First-principles data

| compound | space group | system | functional | result |
|---|---|---|---|---|
| zirconium orthosilicate (ZrSiO₄) | P4/nbm, tetragonal | [100]–[001] shear strain: +4.5% | MACE-MPA-0+D3(BJ) (machine-learned potential) | strain-induced change in total energy 5.852 meV per atom; tangential stress 4.192 GPa |
| YSc2AlN4 | C2 | +1.5% biaxial strain in the (100) plane | DFT-PBEsol | strain-induced change in total energy 6.984 meV per atom; average in-plane stress (σxx + σyy)/2 (tensile > 0) 6.595 GPa |
| GeSc₂TiO₆ | R3, rhombohedral | (0001) plane strained biaxially by +2% | PET-OMAD-S+D3(BJ) (machine-learned potential) | strain-induced change in total energy 7.602 meV per atom; average in-plane stress (σxx + σyy)/2 (tensile > 0) 5.530 GPa |
| ordered LiCl₀.₅Br₀.₅ | R3̄m, rhombohedral | [11̄00]–[0001] shear strain: +1.5% | DFT-PBE | strain-induced change in total energy 0.210 meV per atom; tangential stress 0.240 GPa |
| ScVAlC | P-6m2 | -3% uniaxial strain along [11-20], other dimensions held | PET-OMat-S (machine-learned potential) | strain-induced change in total energy 8.665 meV per atom; uniaxial normal stress (compression negative) -6.544 GPa |
| PZT 50/50 (Pb₂ZrTiO₆) | P4mm, tetragonal | +1.6% (001) biaxial strain, out-of-plane dimension fixed | PET-OMAD-S+D3(BJ) (machine-learned potential) | strain-induced change in total energy 6.621 meV per atom; average in-plane stress (σxx + σyy)/2 (tensile > 0) 4.886 GPa |
| ordered Ga₀.₅Al₀.₅P | P4̄m2, tetragonal | (001) plane strained biaxially by +1.5% | GFN1-xTB (tight binding) | strain-induced change in total energy 2.896 meV per atom; average in-plane stress (σxx + σyy)/2 (tensile > 0) 1.416 GPa |
| Mo₂S₂SeTe | P3m1, trigonal | -3% (0001) biaxial strain, out-of-plane dimension fixed | rev-vdW-DF2 | strain-induced change in total energy 27.93 meV per atom; average in-plane stress (σxx + σyy)/2 (tensile > 0) -7.725 GPa |
| YZnGaO4 | R3m | +0.8% biaxial strain in the (10-10) plane | SevenNet-0 (machine-learned potential) | strain-induced change in total energy 1.005 meV per atom; average in-plane stress (σxx + σyy)/2 (tensile > 0) 1.571 GPa |
| SnGe | P3m1 | +1% biaxial strain in the (0001) plane | DFT-PBEsol | strain-induced change in total energy 1.825 meV per atom; average in-plane stress (σxx + σyy)/2 (tensile > 0) 1.076 GPa |
| In₂GeSiO₇ | Cm, monoclinic | (100) plane strained biaxially by -0.75% | DFT-r2SCAN | strain-induced change in total energy 0.944 meV per atom; average in-plane stress (σxx + σyy)/2 (tensile > 0) -1.628 GPa |
| Pd4GeSi | P-6 | -2.25% biaxial strain in the (0001) plane, other dimensions held | MACE-MPA-0 (machine-learned potential) | strain-induced change in total energy 18.39 meV per atom; average in-plane stress (σxx + σyy)/2 (tensile > 0) -9.247 GPa |
| Zn₁₀SSe₈Te | Cm, monoclinic | -3% (001) biaxial strain, out-of-plane dimension fixed | Stillinger-Weber (force field) | strain-induced change in total energy 22.67 meV per atom; average in-plane stress (σxx + σyy)/2 (tensile > 0) -5.759 GPa |
| TiTaNbCo9 | Amm2 | -2% uniaxial strain along [100] | SevenNet-0 (machine-learned potential) | strain-induced change in total energy 1.261 meV per atom; uniaxial normal stress (compression negative) -1.600 GPa |
| molybdenum sulfide selenide (MoSeS) | P3̄m1, trigonal | (0001) plane strained biaxially by +1.2% | PET-MAD-S 1.6+D3(BJ) (machine-learned potential) | strain-induced change in total energy 3.681 meV per atom; average in-plane stress (σxx + σyy)/2 (tensile > 0) 2.474 GPa |
| AlCNi3 | Pm-3m | +4.5% uniaxial strain along [110], other dimensions held | PET-OMAD-S (machine-learned potential) | strain-induced change in total energy 18.46 meV per atom; uniaxial normal stress (compression negative) 11.91 GPa |